First-principles data

Formula & Space group & Case & Functional & Remark & Result \\
\hline
bare (100)-oriented germanium surface with asymmetric dimers in a primitive (2×2) pattern & - & adsorbed product of the step Ta(NMe2)5 → Ta(NMe2)4* + NMe2*, adsorption density 0.78 nm⁻² & r2SCAN on r2SCAN+rVV10 geometries & the product may have lower forms & change in the vacuum energy level from the adsorbate-free to the adsorbate-covered surface -1.59 eV \\
c-boron nitride & - & carbon–sulfur defect pair (C$_{N}$–S$_{N}$), charge 0, atom: B with 1 C at 1.54 Å, 2 N at 1.55 Å and 1 S at 1.78 Å, 1.5 Å from the defect & r2SCAN ΔSCF & such values missed their lab check, which had only other elements & E$_{B}$(B 1s) − E$_{B}$(B 1s, perfect crystal) -1.39 eV; initial-state B 1s binding-energy shift with respect to the pristine crystal -1.13 eV; final-state term of the B 1s CLS (referenced to the defect-free bulk) -0.26 eV \\
low-cristobalite SiO$_{2}$ (101) facet terminated by single silanols at 4.9/nm² & - & N atom (in a molecule with no bond to the surface; bonded to 2 C and Zr; accepting an H bond from O; one of 3 alike) of intact adsorbed ZrCp(NMe2)3, adsorption density 0.61 nm⁻² & r2SCAN ΔSCF on r2SCAN+rVV10 geometries & not checked against measurements; at best metastable, as a reacted form is lower & N 1s core-level shift (CLS) vs. gas-phase CpZr(NMe2)3 N bonded to 2 C and Zr, mean of 3 alike atoms 0.79 eV; initial-state part of the N 1s shift (relative to N bonded to 2 C and Zr in gaseous ZrCp(NMe2)3, a mean over 3 such atoms) 1.23 eV; final-state (screening) part of the N 1s shift (relative to N bonded to 2 C and Zr in gaseous ZrCp(NMe2)3, a mean over 3 such atoms) -0.44 eV \\
triclinic Ge$_{4}$SeS$_{3}$ & P$\bar{1}$, #2 & interstitial platinum (Pt$_{i}$), atomically ordered alloy & r2SCAN+rVV10 & - & QTAIM charge of the Pt atom with the defect in the +2 charge state -0.29 e; QTAIM charge of the Pt atom with the defect in the 0 charge state -0.38 e \\
a regular Si-O bond near the interface of SiO2 on Si0.75Ge0.25(001) strained to Si & - & 0.8 Å into the amorphous SiO2 from interface 1, total charge 0, reaction: Si-O + HF → Si-F + H-O & hybrid DFT (HSE06) & one path at one site in one model; not checked against measurements & barrier for the forward reaction 1.69 eV; activation energy for the reverse reaction, E$_{a}$,r 0.37 eV; energy change of the reaction (products minus reactants) 1.33 eV \\
bare, unpassivated (110) RuAl & - & surface Ru atom (bonded to 6 Al and 4 Ru, and to Ru of the adsorbate; 0.1 Å above the adsorbate-free surface's top heavy atom; Ru-Al 2.53 to 2.63 Å, Ru-Ru 2.98 to 3.10 Å, Ru-adsorbate Ru 3.02 Å) beside intact adsorbed (benzene)(1,3-cyclohexadiene)ruthenium, adsorption density 1.00 nm⁻² & r2SCAN on r2SCAN+rVV10 geometries & partly dissociated, with a bond stretched by over 18%; at best metastable, as a reacted form is lower & ground-state QTAIM charge of Ru -1.59 e; Bader atomic charge q(Ru) in the core-hole final state, hole charge counted -1.44 e \\
Pca2₁ HfO$_{2}$ with 6.25% Lu on cation sites, compensated by vacancies on 1.56% of O sites & - & (001) film, -2% biaxial strain, Hf$_{30}$Lu$_{2}$O$_{63}$ SQS cell, homogeneous polarization switching via the tetragonal phase & r2SCAN+rVV10 & this method missed its lab check; real films switch at far lower fields & intrinsic coercive field from the maximum slope of the switching path, forward 15.7 MV/cm; intrinsic E$_{c}$ from the steepest slope of the path (backward) 13.2 MV/cm \\
amorphous In-Ga-Zn oxide (In:Ga:Zn = 2:3:1) & - & In atom (neighbours O at 2.08, 2.09, 2.10 and 2.18 Å; nearest metal Ga at 2.96 Å; 1.67 Å from the defect) with the most spin in its sphere at an O vacancy with one H 4.0 Å away (charge 0; as H on metal; the missing O was bonded to 2 In and 2 Ga; the metals nearest to the vacant site are In at 1.7 Å, Zn at 1.8 Å, Ga at 2.2 Å, Ga at 3.2 Å and Ga at 3.6 Å) & LAK on r2SCAN geometries & a learned potential made the glass; it may ionize in a larger cell; this form is never the stable one in HSE06 & s-projected atomic spin population (PAW sphere) 0.056 electrons; spin-up minus spin-down p occupancy of the atom's PAW sphere 0.065 electrons; atomic d spin population ρ$_{d}$ within the PAW radius 0.017 electrons \\